clean (11-20) surface of the 4H polytype of SiC, C atom (bonded to 3 H and Si; one of 3 alike) of intact adsorbed SiMe3Cl, coverage 0.93 per nm² by PBEsol ΔSCF on r2SCAN+rVV10 geometries (remark: its lab check passed, but had no case like this; at best metastable, as a reacted form is lower) → binding energy E_b of the carbon 1s level with respect to the vacuum level of the surface without adsorbates (calibrated to one measured line) 290.16 eV, C 1s binding energy shift relative to the substrate peak 2.06 eV
fluorine-terminated m-ZrO2(-111) with a F surface density of 18.0 nm⁻², reaction Zr* + 4 F* + 4 CH4(g) → Zr vacancy + Zr(CH3)4(g) + 4 HF(g) at a top Zr atom (originally bonded to 6 F; already out on the surface, 6.4 Å from its lattice site), in a rebuilt form of the surface, 1.33 nm² cell by ωB97M-V//r2SCAN+rVV10 (remark: r2SCAN+rVV10 missed its lab check on which materials etch; the surface has many rebuilt forms, and lower ones may exist; the surface is metastable, as it has a lower form) → overall reaction energy per atom removed 12.37 eV
clean β-Si3N4(0001) slab, N atom (bonded to H, C and Si, and to Si of the surface; donating an H bond to N; N-C 1.56 Å, N-Si 1.93 Å, N-surface Si 1.86 Å) of intact adsorbed SiH2(NHtBu)2, coverage 0.67 per nm² by r2SCAN ΔSCF on r2SCAN+rVV10 geometries (remark: not checked against measurements; the surface is metastable, as it has a lower form; partly dissociated, with a bond stretched by over 18%; at best metastable, as a reacted form is lower) → core-level N 1s binding-energy shift (relative to N bonded to H, C and Si in gaseous SiH2(NHtBu)2) 1.18 eV, initial-state part of the N 1s shift (relative to N bonded to H, C and Si in gaseous SiH2(NHtBu)2) 2.68 eV, final-state (screening) part of the N 1s shift (relative to N bonded to H, C and Si in gaseous SiH2(NHtBu)2) -1.50 eV
wurtzite ZnO in P63mc, Pb on Zn's site, charge +1, spin 1/2, about C3v symmetry, nucleus: Zn with 4 O at 1.94 to 2.00 Å, 3.34 Å from the atom with the most spin, mean of 6 alike by DD-PBE0 on HSE06 geometries (remark: the isotropic part lacks core polarization) → a_iso(⁶⁷Zn) -1.41 MHz, Zn-67 anisotropic HFCC A_dip (A∥ = A_iso + 2A_dip) 0.24 MHz
dehydrated amorphous SiO2 with strained, exposed Si sites and 1.4 free OH/nm², N atom (in C2H6N; bonded to 2 C, and to Si of the surface) of reacted ZrCp(NMe2)3 (split into C9H17N2Zr (on O) and C2H6N (on Si)), coverage 0.69 per nm² by PBEsol ΔSCF on r2SCAN+rVV10 geometries (remark: not checked against measurements; one small patch, and a learned potential made the glass; the surface is metastable, as it has a lower form; other products may be lower) → N 1s core-level binding-energy shift relative to N bonded to 2 C and Zr in gaseous ZrCp(NMe2)3, averaged over 3 such atoms 1.28 eV
BeTe in F-43m, in shear on (111) along [1-10], other stresses relaxed by r²SCAN (remark: this method missed its lab check) → theoretical shear strength at the first true-stress peak 7.88 GPa, ideal-strength-to-shear-modulus ratio 0.218
interstitial H near the Al2O3/Si(001) interface, 0.8 Å into the Si from interface 1, the upper (001) face of Si against Al2O3, bonded to 1 O at charge +1, bonded to 1 Si at charge -1 by r²SCAN (remark: one site in one model; its rebonding leaves an atom further out short of a bond; its depth differs with its charge; the same calculation in HSE06 missed its lab check) → effective correlation energy U_eff at charge state 0 -0.80 eV
gas-phase addition MoO2(acac)2 + SiH2Cl2 → MoO(SiH2ClO)(acac)2Cl, acac: acetylacetonate by transition-state theory with Eckart tunneling on PBE0-D3(BJ)//ωB97X-D3(BJ) (remark: not checked against measurements; part of the path wasn't followed, so the barrier may be higher; may be far slower at low pressure) → log₁₀ of the rate coefficient in cm³ molecule⁻¹ s⁻¹ at 100 °C in the high-pressure limit -23.3, log₁₀ of the rate coefficient in cm³ molecule⁻¹ s⁻¹ at 200 °C in the high-pressure limit -21.8, log₁₀ of the rate coefficient in cm³ molecule⁻¹ s⁻¹ at 300 °C in the high-pressure limit -20.8, log₁₀ of the rate coefficient in cm³ molecule⁻¹ s⁻¹ at 400 °C in the high-pressure limit -20.1
atomic H adsorbed on Ru(10-15) precovered with 1.8 (Cp) per nm², 1.69 nm² cell by RPBE//rev-vdW-DF2 (remark: the same calculation in rev-vdW-DF2 missed its lab check on clean surfaces; the clean surface's cell may differ in width) → shift in adsorption energy vs. the clean surface (positive if weaker) 0.02 eV
amorphous phase of In-Ga-Zn-O with 1:3:6 cation stoichiometry, Zn atom (neighbours O at 1.90, 1.91, 1.98 and 2.06 Å; nearest metal Ga at 2.87 Å; 2.47 Å from the defect) at an O vacancy (charge +2; the missing O was bonded to 1 In and 3 Zn; nearest metals Zn at 2.0 Å, Zn at 2.0 Å, In at 2.4 Å, Zn at 2.5 Å and Zn at 2.9 Å) by r²SCAN (remark: not checked against measurements; a learned potential made the glass; without the cell's charged background, about 0.2 eV higher per unit of positive charge; with the core hole its sign may differ) → Zn 1s binding energy shift without final-state effects, relative to the Zn average in the defect-free film 0.32 eV, ΔE_B(Zn 1s, initial state) with respect to the same site in the defect-free cell 0.60 eV
Si(100)-(2×1), with one H on each dimer atom, band of the antisymmetric stretch of H bonded to two B (the higher in wavenumber of 2 such; one mode per cell) at the reacting site after the step Si-H* + B2H6 → Si-B2H5* + H2, 1.2 nm² cell by r2SCAN+rVV10 (remark: the product may have lower forms) → band position (harmonic approximation) 1814 1/cm, harmonic wavenumber after deuteration (H → D) 1309 1/cm
non-crystalline In-Zn oxide of metal composition In:Zn = 5:1, Zn atom (neighbours O at 1.92, 1.96 and 1.99 Å; H at 1.77 Å; nearest metal Zn at 2.80 Å; 1.77 Å from the defect) at an O vacancy holding one H (charge +1; as H on metal; the missing O was bonded to 1 In and 2 Zn; nearest metals Zn at 1.8 Å, Zn at 1.9 Å, In at 2.0 Å, In at 3.2 Å and In at 3.7 Å) by r²SCAN (remark: such values missed their lab check; a learned potential made the glass) → ⁶⁷Zn NQCC (C_Q) -20.0 MHz, quadrupolar asymmetry parameter η_Q 0.75
amorphous phase of In-Ga-Zn-O with 1:2:1 cation stoichiometry, O atom (bonded to 2 Ga and 1 Zn; 3.43 Å from the defect) at an O vacancy (charge 0; the missing O was bonded to 1 In and 3 Ga; nearest metals Ga at 1.4 Å, In at 2.0 Å, Ga at 2.3 Å, Ga at 2.6 Å and Ga at 3.5 Å) by r²SCAN (remark: not checked against measurements; a learned potential made the glass; with the core hole its sign may differ) → O 1s binding energy shift without final-state effects, relative to the O average in the defect-free film 0.08 eV, ΔE_B(O 1s, initial state) with respect to the same site in the defect-free cell -0.36 eV
H-saturated Ge(100)-(2×1) dimer surface, one H per dimer atom, reaction Ge-H* + WF6 → Ge-F* + WHF5 (ligand's swap with surface hydrogen), 1.28 nm² cell by transition-state theory on HSE06-D3(BJ)//r2SCAN+rVV10 with a ωB97M-V cluster correction (remark: not checked against measurements; a higher saddle may lie on the way; the products lie above the transition state) → log10 of the rate constant in s⁻¹ from the adsorbed state at 300 °C 2.2, log10 of the rate constant in s⁻¹ from the adsorbed state at 400 °C 3.6
aqueous cleavage of the Si-Sb bond of SiH2(OH)-SbH2 (a cluster model of antimony-doped silicon) by acid hydrolysis with H3O⁺, 3 further explicit waters, etchant at 1 mol/L, associative path by ωB97M-V/SMD//B3LYP-D4 (remark: this method missed its lab check; no saddle was found, so a constrained structure stands in for it; probably too high, as the hydronium must stay beside the bond) → electronic energy of TS2 (Si–O bond formation) relative to separated reactants 49.2 kJ mol⁻¹
zinc-blende ZnS, fluorine substituting for sulfur by r²SCAN → QTAIM charge of the F atom with the defect in the +1 charge state -0.79 e, QTAIM charge of the F atom with the defect in the -1 charge state -0.83 e
rutile tin dioxide in P4_2/mnm, No. 136, nitrogen substituting for oxygen next to gallium substituting for tin, charge -1, spin 1/2, about C2v symmetry, nucleus: Ga with 5 O at 1.98 to 2.04 Å and 1 N at 2.03 Å, part of the defect, 2.03 Å from the atom with the most spin by HSE (remark: the sign means little, as η is near 1) → ⁶⁹Ga quadrupole coupling constant 17.2 MHz, electric field gradient asymmetry parameter 0.93
reaction Rh(C2H4)2(Cp)* → Rh(C2H4)(Cp)* + C2H4* on Rh(211) precovered with 7.9 NH per nm², 1.78 nm² cell by harmonic transition-state theory on rev-vdW-DF2 (remark: this method missed its lab check on clean surfaces' barriers; the layer rearranges into a higher form than its reference, and a lower one may exist; may be too fast, as any rise to the separated fragments isn't counted) → log10 of the forward rate constant in s⁻¹ at 200 °C 1.7, log10 of the forward rate constant in s⁻¹ at 300 °C 3.3, log10 of the forward rate constant in s⁻¹ at 400 °C 4.4
SiCl4* on Si-terminated TaSi2(10-12) precovered by N(CH3)2* at 3.9 nm⁻², 1.53 nm² cell by rev-vdW-DF2 (remark: this method missed its lab check on clean surfaces) → adsorbate binding energy (negative = attractive) -0.38 eV, shift in adsorption energy vs. the clean surface (positive if weaker) 0.03 eV
Zn and Zr co-doped wurtzite AlN (16.7% and 16.7% of cation sites, respectively), (0001) film at -1% biaxial strain, one quasi-random Al32Zn8Zr8N48 cell, uniform polarization reversal through the layered hexagonal structure by r²SCAN (remark: not checked against measurements) → barrier height for polarization switching 379.6 meV per formula unit, energy of the switched state relative to the initial state, with the dopant sites unchanged -7.9 meV per formula unit, switched charge density along c divided by two (P_s) 124.5 μC/cm²
product complex of the gas-phase protolysis Pt(MeCp)(CH3)3 + CH3CH2OH → Pt(CH3CH2O)(CH3)3 + MeCpH, singlet; MeCpH: 1-methylcyclopentadiene by ωB97M-V//ωB97X-D3(BJ) (remark: not checked against measurements) → H(298 K) − ΣH(free reactants, 298 K) 68.7 kJ mol⁻¹
hafnium oxide (HfO2) in Pca2_1, No. 29, interstitial hydrogen atom next to fluorine substituting for oxygen, charge -2, at a 3-fold site of O, C1 symmetry, local vibrational mode: the highest of 3 by PBEsol at r2SCAN's lattice → harmonic vibrational frequency (96-site supercell, single k-point) 1698 1/cm
amorphous In-Zn oxide (In:Zn = 2:1), O atom (bonded to 3 In and 1 Zn; 3.91 Å from the defect) at an O vacancy (charge 0; the missing O was bonded to 4 In; nearest metals In at 1.4 Å, In at 2.0 Å, In at 2.4 Å, In at 2.8 Å and Zn at 3.7 Å) by r²SCAN (remark: such values missed their lab check; a learned potential made the glass; the sign means little, as η is near 1) → electric quadrupole coupling constant C_Q of the O-17 nucleus -3.22 MHz, quadrupolar asymmetry parameter η_Q 0.97
non-crystalline In-Ga oxide of metal composition In:Ga = 3:1, O atom (bonded to 3 In and 1 Ga; 3.78 Å from the defect) at an O vacancy holding two H (charge 0; as two H on metals; the missing O was bonded to 3 In and 1 Ga; nearest metals In at 2.1 Å, Ga at 2.2 Å, In at 2.3 Å, In at 2.4 Å and In at 3.3 Å) by LAK on r2SCAN geometries (remark: such values missed their lab check; a learned potential made the glass) → electric quadrupole coupling constant C_Q of the O-17 nucleus 1.69 MHz